DFT results

formula, space group, system, functional, remark, result
Ga4Sb3P, P-43m, -3% uniaxial strain along [111], r²SCAN, -, atomic volume 26.0 A^3/atom
GaRuZn, "Pmmm, No. 47", -, r²SCAN, -, min. optical phonon freq. at Γ (imag. as negative) 109.5 cm^-1; λe-ph 0.250; electron mean free path λ (300 K) 13.25 nm
TiTa2Mg, "P4/mmm, No. 123", -, r2SCAN-L, -, heat of formation 0.18 eV per atom
WC-type MoP, -, uniaxial strain ε = +1.6% along [1-100], PET-MAD-S 1.6 (machine-learned potential), -, min. optical phonon freq. at Γ (imag. as negative) 339.2 cm^-1
Gd3ZrO, P-4m2, -4.5% uniaxial strain along [001], r²SCAN, "doubtful: the cells may be in different spin or electronic states, so their differences needn't come from the stated change", atomic volume 23.2 A^3/atom
Ag2Al, P21/m, -, r²SCAN, -, D(E) averaged from about 0.2 eV below to about 0.2 eV above EF 0.256 states/eV per atom
LaNiO2, P4/mmm, "-2.4% biaxial strain in the (001) plane, other dimensions held", GGA-PBEsol, -, D(E) averaged from about 0.2 eV below to about 0.2 eV above EF 0.312 states/eV per atom; avg. Fermi velocity vF 5.103 10⁵ m/s; largest local magnetic moment (spin contribution) 0.061 μ_B; strain energy 23.80 meV/atom; average of the two in-plane principal stresses (tension taken as positive) -12.91 GPa
Ti2ZrRh, P4/mmm, -, PET-OMat-S (machine-learned potential), -, heat of formation -0.40 eV per atom
CaSrBr2, "R-3m, No. 166", -, BLYP, doubtful: it relaxed to a cell whose proportions differ from the given one's by over 8%, atomic volume 41.7 A^3/atom
Y3MgO, "Pm-3m, No. 221", -, HSE, -, heat of formation -1.26 eV per atom
La4Ba3O9, "R-3, No. 148", -, SCAN+rVV10, doubtful: it includes the strain energy of another functional's geometry, heat of formation -3.41 eV per atom
Ga2K2S2TeSe, "Pm, No. 6", -, HSE, -, calculated minimum direct band gap 1.984 eV
Mg3CaAsSe2Cl, "Immm, No. 71", -, GGA-PBEsol, -, isotropic aggregate VP 5.084 km s⁻¹; transverse sound velocity vt of the polycrystalline aggregate 2.985 km s⁻¹; Debye temperature from elastic constants 352.6 K
MgCdS2, "Pmn2_1, No. 31", uniaxial strain ε = +2.4% along [001], GGA-PBEsol, -, atomic volume 23.7 A^3/atom
SnAgI3, "P1, No. 1", -, SevenNet-l3i5+D3(BJ) (machine-learned potential), doubtful, min. optical phonon freq. at Γ (imag. as negative) 11.34 cm^-1
ZnCdMg2Te4, "Amm2, No. 38", -, HSE, -, calculated minimum direct band gap 2.300 eV